{"compound": "Zn₃AgLa₄", "space_group": "P4/mmm, #123", "system": "Sc replacing La (ScLa) (next to 4 Ag, 6 La and 4 Zn), substituted fraction x = 1/16", "method": "DFT (PBEsol)", "substitution energy [eV]": -0.06}
{"compound": "In₃BiSe₆", "space_group": "P2₁/m, #11", "system": "Pb replacing Bi (PbBi), substituted fraction x = 1/4", "method": "SCAN+rVV10", "remark": "doubtful: it includes the strain energy of another functional's geometry", "substitution energy [eV]": 0.36}
{"compound": "Be₄SeTe₃", "space_group": "P4̄m2, #115", "system": "P replacing Se (PSe), substituted fraction x = 1/8", "method": "BEEF-vdW", "remark": "doubtful", "substitution energy [eV]": 1.63}
{"compound": "xifengite (Fe₅Si₃)", "system": "Ir replacing Fe (IrFe) (8-fold site), substituted fraction x = 1/20", "method": "DFT (PBEsol)", "substitution energy [eV]": 0.73}
{"compound": "Ga₄N₃As", "space_group": "Cm, #8", "system": "Pb replacing Ga (PbGa) (next to 3 N), substituted fraction x = 1/16", "method": "DFT-LDA", "remark": "doubtful: it includes the strain energy of another functional's geometry", "substitution energy [eV]": 3.35}
{"compound": "Pt₃Se₄Te₂", "space_group": "R3, #146", "system": "Sb replacing Te (SbTe) (site 2 of 2), substituted fraction x = 1/8", "method": "HSE06+D3(BJ)", "remark": "doubtful: it includes the strain energy of another functional's geometry", "substitution energy [eV]": -0.28}
{"compound": "Al₄InPAs₄", "space_group": "R3m, #160", "system": "Ge replacing As (GeAs) (site 3 of 4), substituted fraction x = 1/16", "method": "DFT (PBEsol)", "substitution energy [eV]": 1.59}
{"compound": "Ca3V2O8", "space_group": "C2/m", "system": "Ti substituting for V, 1 in 8", "method": "HSE06 hybrid DFT", "substitution energy [eV]": 1.52}
{"compound": "Hg₂CdSeO₆", "space_group": "P1̄, #2", "system": "N replacing O (NO) (site 1 of 6), substituted fraction x = 1/24", "method": "mBEEF", "remark": "doubtful: it includes the strain energy of another functional's geometry", "substitution energy [eV]": 4.51}
{"compound": "Sc₄CNSe₂", "space_group": "P2/m, #10", "system": "Ti replacing Sc (TiSc) (next to 2 C and 1 N), substituted fraction x = 1/16", "method": "HSE06 hybrid DFT", "substitution energy [eV]": 0.90}
{"compound": "MgC2", "space_group": "P42/mnm", "system": "Cd substituting for Mg, 1 in 16", "method": "r²SCAN+SOC", "substitution energy [eV]": 2.06}
{"compound": "Al₄ZnNi₂Hf", "space_group": "I4/mmm, #139", "system": "W replacing Hf (WHf), substituted fraction x = 1/4", "method": "GAM", "remark": "doubtful: it includes the strain energy of another functional's geometry", "substitution energy [eV]": 1.12}
{"compound": "InAg₂MgBa", "space_group": "I4̄m2, #119", "system": "Sr replacing Ba (SrBa), substituted fraction x = 1/5", "method": "MACE-MPA-0 (machine-learned potential)", "substitution energy [eV]": -0.04}
{"compound": "Pd₃CaSi₂", "space_group": "Imm2, #44", "system": "Ta replacing Ca (TaCa) (site 2 of 2), substituted fraction x = 1/6", "method": "MACE-MPA-0 (machine-learned potential)", "substitution energy [eV]": 3.16}
{"compound": "In2Ga5Sb7", "space_group": "I-4m2", "system": "B substituting for Ga (site 2 of 3), 1 in 10", "method": "DFT (PBEsol)", "substitution energy [eV]": 1.80}
{"compound": "GaZn₂", "space_group": "I4/mmm, #139", "system": "Cd replacing Ga (CdGa), substituted fraction x = 1/9", "method": "optPBE-vdW", "remark": "doubtful: it includes the strain energy of another functional's geometry", "substitution energy [eV]": 0.09}
{"compound": "Sn₄CoMn", "space_group": "C2/m, #12", "system": "Ni replacing Co (NiCo), substituted fraction x = 1/4", "method": "DFT (PBEsol)", "substitution energy [eV]": -0.02}
{"compound": "CuAu-ordered CuInS2", "space_group": "P-4m2", "system": "W substituting for In, 1 in 8", "method": "DFT (PBEsol)", "substitution energy [eV]": 2.44}
{"compound": "InSc₂Mg", "space_group": "Cmcm, #63", "system": "Cd replacing In (CdIn), substituted fraction x = 1/12", "method": "DFT (PBEsol)", "substitution energy [eV]": 0.56}
{"compound": "BiBa₄Se₂", "space_group": "I4₁/amd, #141", "system": "Y replacing Ba (YBa), substituted fraction x = 1/16", "method": "WC", "remark": "doubtful: it includes the strain energy of another functional's geometry", "substitution energy [eV]": 1.15}
{"compound": "Y4Zn3Al", "space_group": "Pmmm", "system": "Zr substituting for Y (next to 2 Al and 6 Zn), 1 in 16", "method": "optB88-vdW", "remark": "doubtful: it includes the strain energy of another functional's geometry", "substitution energy [eV]": 0.52}
{"compound": "chalcopyrite-type SnZnSb₂", "system": "Ta replacing Sn (TaSn), substituted fraction x = 1/8", "method": "SevenNet-0 (machine-learned potential)", "substitution energy [eV]": 1.76}
{"compound": "In2Ga3PAs4", "space_group": "Cm", "system": "Cd substituting for In (next to 3 As and 1 P), 1 in 6", "method": "r2SCAN meta-GGA", "substitution energy [eV]": 0.88}
{"compound": "AgPt₃", "space_group": "I4/mmm, #139", "system": "Zn replacing Ag (ZnAg), substituted fraction x = 1/8", "method": "BEEF-vdW", "substitution energy [eV]": -1.33}